First-principles data

Within r2SCAN+SOC, electrons in CdZn2Se3 (Cc) is found to have a thermopower S with 1e+18 carriers/cm³ at 300 K of -224 μV K⁻¹, a thermopower S with 1e+19 carriers/cm³ at 300 K of -77 μV K⁻¹ and a thermopower S with 1e+20 carriers/cm³ at 300 K of -21 μV K⁻¹.
Electrons in ZrOF2 (Pca21) was studied in HSE06+SOC, where its thermopower S with 1e+18 carriers/cm³ at 300 K equals -760 μV K⁻¹, its thermopower S with 1e+19 carriers/cm³ at 300 K equals -562 μV K⁻¹, its thermopower S with 1e+20 carriers/cm³ at 300 K equals -364 μV K⁻¹ and its thermopower S with 1e+21 carriers/cm³ at 300 K equals -171 μV K⁻¹.
Within HSE06+SOC, CB electrons in ordered Mg0.8Cd0.2Se (P3m1) is found to have a thermopower S with 1e+18 carriers/cm³ at 300 K of -311 μV K⁻¹, a thermopower S with 1e+19 carriers/cm³ at 300 K of -126 μV K⁻¹ and a thermopower S with 1e+20 carriers/cm³ at 300 K of -17 μV K⁻¹.
Within HSE06+SOC, CB electrons in C4H14CaN2O7 (P-1) is found to have a thermopower S with 1e+18 carriers/cm³ at 300 K of -665 μV K⁻¹, a thermopower S with 1e+19 carriers/cm³ at 300 K of -467 μV K⁻¹, a thermopower S with 1e+20 carriers/cm³ at 300 K of -269 μV K⁻¹ and a thermopower S with 1e+21 carriers/cm³ at 300 K of -72 μV K⁻¹.
CB electrons in Sr3GeO5 (P4/ncc) was studied in r2SCAN+SOC, where its thermopower S with 1e+18 carriers/cm³ at 300 K equals -378 μV K⁻¹, its thermopower S with 1e+19 carriers/cm³ at 300 K equals -190 μV K⁻¹ and its thermopower S with 1e+20 carriers/cm³ at 300 K equals -58 μV K⁻¹.
Within HSE06+SOC, CB electrons in Ca2P2S6 (P2_1/c) is found to have a thermopower S with 1e+18 carriers/cm³ at 300 K of -630 μV K⁻¹, a thermopower S with 1e+19 carriers/cm³ at 300 K of -432 μV K⁻¹, a thermopower S with 1e+20 carriers/cm³ at 300 K of -244 μV K⁻¹ and a thermopower S with 1e+21 carriers/cm³ at 300 K of -102 μV K⁻¹.
Within r2SCAN+SOC, holes in TeSe2O6 (P21/c) is found to have a thermopower S with 1e+18 carriers/cm³ at 300 K of 521 μV K⁻¹, a thermopower S with 1e+19 carriers/cm³ at 300 K of 325 μV K⁻¹, a thermopower S with 1e+20 carriers/cm³ at 300 K of 150 μV K⁻¹ and a thermopower S with 1e+21 carriers/cm³ at 300 K of 34 μV K⁻¹.
Within r2SCAN+SOC, holes in Ca5Ga6O14 (Cmc21) (remark: The holes are so heavy that they may hop rather than move in bands, which the calculation assumes) is found to have a thermopower S with 1e+18 carriers/cm³ at 300 K of 725 μV K⁻¹, a thermopower S with 1e+19 carriers/cm³ at 300 K of 526 μV K⁻¹, a thermopower S with 1e+20 carriers/cm³ at 300 K of 329 μV K⁻¹ and a thermopower S with 1e+21 carriers/cm³ at 300 K of 135 μV K⁻¹.